Crystal; System; Functional; Remark; Initial-state ΔBE(O 1s) vs. the O mean in the defect-free film [eV]; Defect-induced initial-state shift in the O 1s binding energy of the same atom [eV]
amorphous InGaZnO4 generated with a cooling rate of 270 K/ps; "O atom (bonded to 2 Ga and 2 Zn; 3.08 Å from the defect) at an O vacancy holding two H (charge +2; as one H on metal and a hydroxyl; the missing O was bonded to 3 Zn; nearest metals Zn at 1.8 Å, Zn at 2.2 Å, Zn at 2.5 Å, Zn at 3.2 Å and In at 3.7 Å)"; r2SCAN; "not checked against measurements; a learned potential made the glass; without the cell's charged background, about 0.2 eV higher per unit of positive charge; with the core hole its sign may differ"; 0.49; 0.15